First-principles data

Q: What does r²SCAN give for Mg3Zn5Ga2 in C2/c?
A: The reflectivity (450 nm) is 83 %, the reflectivity (550 nm) is 83 %, the reflectivity (633 nm) is 83 % and the reflectivity (650 nm) is 83 %.